InHg3Se4Br (P1) / r2SCAN+rVV10 / m*_DOS,e 0.15 mₑ / electron effective mass in the lightest direction 0.12 mₑ / effective electron mass m_n* in the direction of largest mass 0.20 mₑ / CB to CB+1 separation ΔE at the CBM k-point 2.28 eV / hole DOS mass 0.60 mₑ / effective hole mass m_h* along the direction of smallest mass 0.18 mₑ
AlSr2SbO6 (I4/mmm) / r²SCAN / E_f -2.77 eV per atom
TiPdBa2O6 (Fm-3m) / HSE06 / calculated E_g^dir 2.09 eV
SnCd3Se5 (P1) / r2SCAN+rVV10 / volume 28.3 Å3/atom
CaHfB2O6 (R-3), temperature: 300 / PET-OMAD, anharmonic (SCPH) (on a structure that the potential relaxed and DFT didn't) / lowest static phonon frequency in the supercell at 300 K (SCPH, machine-learned potential) 60 cm⁻¹ / static frequency of the softest cell-doubling mode at 300 K (SCPH, machine-learned potential) 60 cm⁻¹ / static frequency of the lowest Γ-point optical phonon, if polar, at 300 K from SCPH with a machine-learned potential 149 cm⁻¹ / SCPH anharmonicity score at 300 K computed with a machine-learned interatomic potential 0.23 / F_vib(300 K, SCPH, MLIP) 69.7 meV/atom / SCPH stabilisation temperature with a machine-learned force field 0.0 K
Bi2Tl2Ag (Amm2) / r²SCAN / E_f 0.09 eV per atom
Ba3I5Cl (Imm2) / r2SCAN+rVV10 / crystal density 4.48 g/cm3 / cohesive energy E_c 3.88 eV per atom
AuRb (Pm-3m) / PBE, averaged at 300 K / ⟨m_h*⟩ 0.23 mₑ
monoclinic GaInO3 / r2SCAN+rVV10 (remark: without LO-TO splitting) / highest phonon wavenumber at q = 0 (without LO–TO splitting) 734 cm⁻¹
RbBe2BO3F2 (R-3c) / r²SCAN / magnetic moment per atom 0.00 μ_B/atom
SnLi2F6 (P-31m) / r2SCAN+rVV10 / magnetic moment per atom 0.00 μ_B/atom
Zr4CN2S2 (R-3m) / PBE / crystal density 5.70 g/cm3 / decomposition energy (negative if stable) 30 meV/atom / cohesive energy E_c 7.02 eV per atom / DOS at the Fermi level 0.08 per eV per atom